N on O's site in CdZn3O4 [Pmn21] (site 2a at 0 0.16 0.58, in the growth that favours it most) was studied in r²SCAN with HSE06 band edges, where its formation energy with the Fermi level at midgap equals 3.01 eV.